First-principles data

Gd3Sc3OsPd2 (P-62m, #189), H interstitial (H_i)
functional: DFT-r2SCAN
binding energy (BE) of one additional H atom: 0.40 eV
relaxation volume of one H interstitial: 3.3 Å3
change in total magnetization of the cell upon insertion of one H atom: 0.31 μB

BaPtHg (P4/nmm, #129)
functional: DFT-r2SCAN
net magnetic moment μ: 0.00 μB/atom

KAs4O6I (P6/mmm, #191)
functional: vdW-DF3-opt2
calculated band gap E_g: 2.45 eV

LuIn(101) (P4/mmm, #123)
functional: DFT-PBE
E_surf: 0.84 J m-2